Computed values

crystal	case	method	remark	strongest-binding-site segregation energy, relative to the most stable site in bulk Mo (negative if bound) [eV]
Zn at the Σ9 symmetric tilt GB in bcc Mo with boundary plane (221) and tilt axis [1-10]	with 1.12 solute atoms per square nanometre	r2SCAN	this method missed its lab check	-1.03